[HSE06 on r²SCAN geometries] InGaZnO4 with an amorphous structure, O atom (bonded to 1 In, 1 Ga and 1 Zn; to 2 In, 1 Ga and 1 Zn without the defect; 2.34 Å from the defect) at an O vacancy (charge +2; the missing O was bonded to 1 In, 1 Ga and 2 Zn; nearest metals Zn at 2.2 Å, Zn at 2.4 Å, In at 2.4 Å, Ga at 3.0 Å and In at 3.6 Å) (remark: such values missed their lab check; a learned potential made the glass; includes a lasting rearrangement of the glass): C_Q (e²qQ/h) of ¹⁷O = 6.23 MHz